According to r2SCAN, a Ga atom (bonded to 4 O; 3.95 Å from the defect) at interstitial H (charge +1; as a hydroxyl; nearest metals Ga at 2.5 Å, Ga at 2.6 Å, In at 2.6 Å, Ga at 2.9 Å and Zn at 3.1 Å) in a-InGaZnO$_4$ (remark: such values missed their lab check; a learned potential made the glass) has a quadrupole coupling C_Q of ⁷¹Ga of 22.8 MHz and a field-gradient asymmetry η of 0.36.

According to r2SCAN, a Ga atom (bonded to 5 O at 1.89 to 1.95 Å) in amorphous Ga2O3 (defect-free, quenched sample 1) (remark: such values missed their lab check; a learned potential made the glass) has a quadrupole coupling C_Q of ⁷¹Ga of 12.4 MHz and a field-gradient asymmetry η of 0.80.